Computed values

Na2PbMnCl6 (No. 146) by DD-RSH-CAM => theoretical widest band gap in the vicinity of the Fermi level 6.012 eV, theoretical E_gap (HOMO-LUMO) 6.012 eV, highest spin magnetic moment among all atomic sites 4.688 Bohr magnetons